DFT results

A surface Hf atom (bonded to 6 O, and to Cl of the adsorbate; 1.9 Å below the adsorbate-free surface's top heavy atom; one of 2 alike) beside reacted PCl3 (split into Cl2P (on Hf and O) and Cl (on Hf)) on hydroxylated ($\bar{1}$11) face of monoclinic-phase HfO$_2$ bearing 2.3 terminal and 2.3 bridging OH groups per square nanometer (at a coverage of 0.76/nm²) was studied in r2SCAN ΔSCF on r2SCAN+rVV10 geometries (remark: its lab check passed, but had no case like this; other products may be lower; less sure for a transition metal in a compound), where its core-level Hf 4f7/2 binding-energy shift (relative to the substrate's own line) equals 0.02 eV, its initial-state part of the Hf 4f7/2 shift (relative to the substrate's own line) equals -0.02 eV and its final-state (screening) part of the Hf 4f7/2 shift (relative to the substrate's own line) equals 0.04 eV.